Calculated properties

Zr₅InBi₃(0001) surface in P6₃/mcm by r²SCAN => work function 3.51 eV
Y₃CoRh(001) surface in P2₁/m by r²SCAN => work function 2.97 eV
LuNi₂Si₂(105) surface in I4/mmm, spin polarisation off by r²SCAN => work function 4.00 eV
MnCo₅Ga₄(110) surface in P4/mmm by r²SCAN => work function 4.85 eV
Mn₃RhN antiperovskite(310) surface by r²SCAN => work function 3.91 eV
ScNb2Al4 in I4/mmm, (112) surface by r²SCAN => work function 4.05 eV
Fe₃Ir(331) surface in Fm3̄m by r²SCAN => work function 4.50 eV
V₆MnSi(312) surface in Pm3̄ by r²SCAN => work function 3.93 eV
Sc₂Zr₃Ge₄(110) surface in P4₁2₁2 by r²SCAN => work function 4.12 eV
La₅Si₃(021) surface in C2/m by r²SCAN => work function 2.47 eV
Li₂Mg₂Ag₅(110) surface in I4/mmm by r²SCAN => work function 3.87 eV
Mn5Ga in C2/m, (40-1) surface by r²SCAN => work function 3.78 eV
HfNiSi2 in P4/nmm, (001) surface, no spin by r²SCAN => work function 5.05 eV
Fe2Al in P-3m1, (01-12) surface by r²SCAN => work function 4.29 eV
Ti2IrZn in Fm-3m, (110) surface by r²SCAN => work function 4.27 eV
Zr5N2 in C2/c, (010) surface by GGA-PBEsol => work function 3.45 eV